Calculated properties

Within r²SCAN+U, Li2VO2F [Cmcm] (element: Li) is found to have an average lithium binding energy of 3.32 eV, an average voltage for full Li extraction of 3.32 V, a ΔV/V0 on Li insertion (V0 = volume of the Li-free host) of 10.8 % and an energy above competing phases after complete Li removal of 161 meV atom⁻¹.